DFT results

- CaY2Te3 (space group P-3m1): SevenNet-l3i5 (machine-learned potential) compression modulus 44 GPa
- Al2MgPt9 (space group P-3m1), in the Pt9Al2Ga lattice: DFT-r2SCAN wavenumber of the lowest-lying optical phonon at the Brillouin zone centre (negative if imaginary) 33.98 cm-1
- TaNa3SSe3 (space group R3m): DFT-r2SCAN calculated band gap E_g 3.13 eV
- SrMg7O8 (space group P3m1): DFT-HSE06 calculated smallest direct gap 4.744 eV
- In2SnPd (space group Cmmm): DFT-r2SCAN wavenumber of the lowest-lying optical phonon at the Brillouin zone centre (negative if imaginary) -46.95 cm-1
- V2NbN (space group C2/m): DFT-r2SCAN near-Fermi-level density of states (DOS, window half-width ≈ 0.2 eV) 0.545 states/eV per atom, average electron speed at the Fermi level 3.339 10⁵ m/s, direction-averaged ω_p 4.006 eV, orientation-averaged ρλ product 12.76 10⁻¹⁶ Ω m²
- AgCuCa10 (space group I4/mmm), (110) biaxial strain, ε = -2.4%: DFT (LDA) calculated band gap E_g 0.00 eV
- Pt4Co (space group I4/m): DFT-r2SCAN net magnetization 0.73 μB/atom